{"compound": "4H-SiC", "system": "V_Si–Al_Si", "method": "HSE06 hybrid DFT", "remark": "Al_Si–v_Si(0) can rearrange into a lower defect; Al_Si–v_Si(-1) can rearrange into a lower defect; Al_Si–v_Si can rearrange into a lower defect", "transition level above valence band (0/-1) [eV]": 0.65, "transition level below conduction band (0/-1) [eV]": 2.49}
{"compound": "La2Ti3VO10", "space_group": "I-4m2", "system": "(103) surface, ending in LaO over TiO2", "method": "r2SCAN meta-GGA", "work function [eV]": 2.3}
{"compound": "CuB2O4", "space_group": "I-42d", "system": "(110) surface, ending in O over CuBO, from the bulk band edges", "method": "r2SCAN meta-GGA", "ionization potential [eV]": 7.5}
{"compound": "Si", "space_group": "Fd-3m", "system": "B migration by the vacancy mechanism, diamond-cubic, on Si's site, paired with a vacancy of Si, charge -1, unpaired electrons: 2", "method": "r2SCAN meta-GGA", "migration barrier (in all three dimensions) [eV]": 2.23, "top of the highest hop in which the guest moves [eV]": 2.23}
{"compound": "ordered AlSb0.25As0.75", "space_group": "P-43m, no. 215", "system": "(210)-oriented surface, terminated by Al over 2 As, from the bulk band edges", "method": "HSE06 hybrid DFT", "electron affinity [eV]": 4.1}
{"compound": "Ta2PdSe4S2", "space_group": "C2/m, no. 12", "method": "r2SCAN+rVV10", "calculated band gap with spin-orbit coupling [eV]": 0.00}
{"compound": "aragonite-type SrCO3", "system": "La_Sr", "method": "r2SCAN with HSE06 band edges", "transition level above valence band (+1/-1) [eV]": 4.58, "transition level below conduction band (+1/-1) [eV]": 1.86}
{"compound": "K3(CO3)F", "space_group": "R-3c, no. 167", "system": "(10-14)-oriented surface, terminated by K over O, from the bulk band edges", "method": "HSE06 hybrid DFT", "ionization potential [eV]": 4.4}